Computed values

We ran r²SCAN+rVV10 on a single Al adatom on Pt(111) under 1.5% of biaxial compression (remark: the program warned about an electronic state) and found that its d(ad–Pt), shortest, most stable site is 2.40 Å, its vertical distance above the outermost atom of the clean surface, at the minimum-energy site is 1.84 Å, its Bader charge at the most stable site is 1.52 e, its absolute Hirshfeld spin moment of the adatom at its most stable site is 0.00 μB and its hcp-hollow energy minus fcc-hollow energy is -0.024 eV.
When N2H4* decomposition to NH2NH* and H* on the (111) face of iridium carrying 3.1 acetylacetonate groups per square nanometer (1.61 nm² cell, acac: acetylacetonate) is calculated with r²SCAN+rVV10//rev-vdW-DF2 (remark: the same calculation in rev-vdW-DF2 missed its lab check on clean surfaces' barriers; the layer has a lower arrangement that the search missed; the barrier may be too high, as the path starts above the reactants' lowest state; the search may have missed a lower arrangement of the layer; any barrier to entering the layer is left out), the TS energy vs. gas-phase reactant is -0.91 eV.